Calculated properties

Task: estimate the r2SCAN+rVV10 with HSE06 band edges result for a ZrTe₂ contact to 1L-HfSe₂ (remark: this method failed a lab check: a barrier's change between two contacts, against spectra).
Answer: Schottky barrier to the conduction band 0.309 eV and Schottky barrier to the valence band 0.827 eV

Q: What does r2SCAN with HSE06 band edges give for a MoRu gate electrode on a-HfSiO₄ (remark: a learned potential made the glass; doubtful)?
A: The Schottky barrier to the valence band is 4.463 eV.

Task: estimate the HSE06 hybrid DFT result for the tetragonal CdSnP₂(110)/tetragonal InGaP₂(100) [zincblende (110)] heterojunction (remark: not checked against measurements).
Answer: valence band discontinuity ΔEv (positive if higher in the film) 0.03 eV and conduction band discontinuity ΔEc (positive if higher in the film) -0.56 eV

Task: estimate the r2SCAN meta-GGA result for a crystalline W gate electrode on a-ZrO₂ (remark: a learned potential made the glass).
Answer: work function of the metal surface exposed by separating the interface 4.826 eV and ideal work of separation with unrelaxed surfaces 2.929 J/m^2

Task: estimate the r2SCAN+rVV10 with HSE06 band edges result for P-3m1 Ti2O(0001) on P3121 Te(10-10) (remark: this method failed a lab check: a barrier's change between two metals on one substrate).
Answer: Schottky barrier to the conduction band 0.35 eV and Schottky barrier to the valence band 0.06 eV

Q: What does a dielectric-dependent hybrid with spin–orbit coupling give for the BaₓPb₁₋ₓTiO₃ (x = 0.5)/KSbO₃ heterojunction grown on SrTiO₃(001)?
A: The valence band discontinuity ΔEv (positive if higher in the first layer) is 1.523 eV, the calculated band gap Eg of the first layer is 2.465 eV and the calculated band gap Eg of the second layer is 1.436 eV.

Q: What does r2SCAN+rVV10 with HSE06 band edges give for the γ-Ca₂GeO₄(101)/zircon-type ZrSiO₄(100) heterojunction?
A: The valence band discontinuity ΔEv (positive if higher in the film) is 0.47 eV and the conduction band discontinuity ΔEc (positive if higher in the film) is -0.57 eV.

Task: estimate the r2SCAN meta-GGA result for a Ta₃Au gate electrode on a-HfO₂ (remark: a learned potential made the glass; this method failed a lab check: effective work function on HfO₂).
Answer: Φm,eff 3.862 eV

Q: What does r2SCAN meta-GGA give for a Mn₃Zr gate electrode on a-Al₂O₃ (remark: a learned potential made the glass)?
A: The work function of the metal surface exposed by separating the interface is 3.416 eV and the ideal work of separation with unrelaxed surfaces is 2.765 J/m^2.

Q: What does r2SCAN+rVV10 with HSE06 band edges give for TiN(001) on LiAlO2(100) (γ-LiAlO2 structure)?
A: The Schottky barrier to the conduction band is 1.76 eV.

Q: What does r2SCAN meta-GGA give for TiAl2 on β-Ga2O3(010)?
A: The interface energy is 0.28 J/m^2.

Q: What does r2SCAN+rVV10 give for a film of trigonal PtSe₂(0001) on cubic SiGe(110) (remark: this method failed a lab check: work of separation)?
A: The separation work is 0.58 J/m^2.

Task: estimate the HSE06 with spin–orbit coupling result for the InAs₁₋ₓPₓ (x = 0.5625)/In₀.₅₆₂₅Ga₀.₄₃₇₅As₀.₈₇₅P₀.₁₂₅ heterojunction grown on InP(001).
Answer: conduction band discontinuity ΔEc (positive if higher in the second layer) -0.066 eV, valence band discontinuity ΔEv (positive if higher in the first layer) -0.123 eV, calculated band gap Eg of the first layer 0.896 eV and calculated band gap Eg of the second layer 0.707 eV

Q: What does r2SCAN+rVV10 with HSE06 band edges give for the rhombohedral Bi₂Se₃(0001)/β-Li₃Sb(111) heterojunction?
A: The valence band discontinuity ΔEv (positive if higher in the film) is -1.39 eV.

Task: estimate the r2SCAN meta-GGA result for Ru/CdZnTe₂(110).
Answer: interface energy 1.65 J/m^2

Q: What does HSE06 with spin–orbit coupling give for In0.5Ga0.5As/In0.5Al0.5As on InP(110)?
A: The conduction band discontinuity ΔEc (positive if higher in the second layer) is 0.502 eV, the valence band discontinuity ΔEv (positive if higher in the first layer) is 0.274 eV, the calculated band gap Eg of the first layer is 0.644 eV and the calculated band gap Eg of the second layer is 1.420 eV.